Compound & Space group & System & Theory & Calculated lowest direct bandgap [eV] \\
\hline
ordered YAgSe$_{1.5}$S$_{0.5}$ & Cm & at 4 GPa & HSE06 & 2.359 \\
IrBa$_{2}$H$_{5}$ & I4mm & - & r2SCAN & 0.451 \\